## rhombohedral Sn2GeSi5 in R3m
PET-OMat-S (machine-learned potential) results
formation energy from the elements: 0.1 eV/atom

## orthorhombic Mn4Fe2Si3Ge3 in Imm2
r2SCAN meta-GGA results
formation energy from the elements: -0.1 eV/atom

## La2AgAuO6 in Pm
DFT-LDA results
formation energy from the elements: -2.2 eV/atom

## orthorhombic CaMgRh2N2 in Fmmm
SevenNet-l3i5 (machine-learned potential) results
formation energy from the elements: -0.4 eV/atom

## trigonal BaRu2O6 in P-31m
HSE06 hybrid DFT results
formation energy from the elements: -1.3 eV/atom

## orthorhombic AgCuAl in Fmmm
SevenNet-0 (machine-learned potential) results
formation energy from the elements: -0.1 eV/atom

## cubic Ra2LuBiO6 in Fm-3m
DFT (PBEsol) results
formation energy from the elements: -2.4 eV/atom

## orthorhombic Ta5MoN6 in Imm2
vdW-DF3-opt2 results
remark: doubtful: it includes the strain energy of another functional's geometry
formation energy from the elements: -1.3 eV/atom

## hexagonal SrAuP in P-6m2
DFT (PBEsol) results
formation energy from the elements: -0.9 eV/atom

## Au3PSSe3 in Cm
DFT-LDA results
formation energy from the elements: 0.0 eV/atom

## monoclinic Sc8S5O7 in C2
DFT (PBEsol) results
formation energy from the elements: -2.8 eV/atom

## hexagonal Mg2TaAlB8 in P6/mmm
MS0 results
formation energy from the elements: -0.3 eV/atom

## trigonal YSc2In3N6 in P3m1
PET-OMat-S (machine-learned potential) results
formation energy from the elements: -0.8 eV/atom

## tetragonal Y2IrCuC in P4/mmm
PET-OMat-S (machine-learned potential) results
formation energy from the elements: -0.5 eV/atom

## tetragonal ScCuTe2 in P-421m
r2SCAN meta-GGA results
formation energy from the elements: -0.9 eV/atom

## monoclinic Au2HgSiS3Te in Cm
HSE06 hybrid DFT results
formation energy from the elements: -0.2 eV/atom

## tetragonal YW2Si2C in P4/mmm
PBEsol+SOC results
formation energy from the elements: -0.4 eV/atom

## Ti2Mn3Fe in R-3m
RPA@PBEsol results
remark: doubtful: it includes the strain energy of another functional's geometry
formation energy from the elements: -0.2 eV/atom

## rhombohedral MgVCl6 in R-3
r2SCAN meta-GGA results
formation energy from the elements: -1.6 eV/atom

## scheelite lutetium niobate in I41/a
BEEF-vdW results
formation energy from the elements: -3.2 eV/atom

## rhombohedral YAlH6 in R-3m
HSE06 hybrid DFT results
remark: doubtful: it includes the strain energy of another functional's geometry
formation energy from the elements: -0.2 eV/atom

## SnSc2Te4 in R-3m
DFT-LDA results
remark: doubtful: it includes the strain energy of another functional's geometry
formation energy from the elements: -0.9 eV/atom

## triclinic In2BiSb3Te2 in P1
HSE06 hybrid DFT results
remark: doubtful: it includes the strain energy of another functional's geometry
formation energy from the elements: -0.1 eV/atom

## tetragonal ScTiP2 in I41/amd
DFT (PBEsol) results
formation energy from the elements: -1.4 eV/atom

## rhombohedral Cu2TeBr6 in R-3
PET-OMat-S+D3(BJ) (machine-learned potential) results
formation energy from the elements: -0.5 eV/atom

## TiNb2Al2 in P4/mbm
r2SCAN meta-GGA results
formation energy from the elements: -0.3 eV/atom

## ScZrZn in P4/nmm
DFT (PBEsol) results
formation energy from the elements: -0.2 eV/atom

## orthorhombic SnGe5C2 in Cmm2
LAK results
remark: doubtful: it includes the strain energy of another functional's geometry
formation energy from the elements: 0.6 eV/atom

## trigonal arsenic selenide (As2Se3) in P-3m1
DFT-LDA results
formation energy from the elements: -0.1 eV/atom
experiment: As2Se3 (phase not stated): formation enthalpy -103 kJ/mol, or -0.2135 eV/atom (single crystal, 298.15 K, uncertainty 21 kJ/mol, direct synthesis calorimetry)

## orthorhombic In4NP2As in Pmm2
r2SCAN meta-GGA results
formation energy from the elements: -0.2 eV/atom

## tetragonal ScTaTiFe3 in I4/mmm
DFT-LDA results
remark: doubtful: it includes the strain energy of another functional's geometry
formation energy from the elements: -0.4 eV/atom

## orthorhombic PtAsS in Pmn21
DFT (PBEsol) results
formation energy from the elements: -0.4 eV/atom